{"formula": "Mg3Cu13", "sg": "P4mm", "xc": "r2SCAN meta-GGA", "energy width ΔE of the hyperbolic window [eV]": 0.00, "average interband ε₂ between 800 and 2500 nm": 38}